First-principles data

Calculations on a substitutional arsenic atom neighboring nitrogen in an interstitial position in silicon (Si) (charge 0, Cs symmetry, local vibrational mode: the 3rd highest of 3) with HSE06 at r2SCAN's lattice yield a harmonic vibrational frequency (64-site supercell, single k-point) of 586 cm^-1. With r2SCAN+rVV10, we obtain for the band of the torsion of OH bonded to Si (one mode per cell) at the reacting site before the step O-SiHCl2* + H2O → O-SiHCl(OH)* + HCl (earlier: SiHCl3 binds at O-H and loses Cl as HCl) on a-SiO2 surface at a coverage of 4.1 OH/nm² (in-plane cell area of 1.5 nm²) (remark: such values missed their lab check in r2SCAN+rVV10; one small patch, and a learned potential made the glass; less sure, as it couples to atoms that were held) a harmonic frequency of 527 cm^-1 and a harmonic frequency ω of the deuterated analog (D for H) of 378 cm^-1. Calculations on hafnium-site silicon neighboring hafnium-site silicon in m-hafnium oxide (charge 0, C1 symmetry, local vibrational mode: the 2nd highest of 2, mainly a stretch of O-Si) with RPBE at r2SCAN's lattice (remark: its lab check passed, but had no case like this; may lie within the host's longitudinal optical band) yield a harmonic vibrational frequency of 847 cm^-1. With RPBE, we obtain for a substitutional carbon atom in germanium (Ge) (at the measured lattice, charge 0, Td symmetry, local vibrational mode: the only one, 3-fold degenerate) a harmonic vibrational frequency (64-site supercell, single k-point) of 522 cm^-1.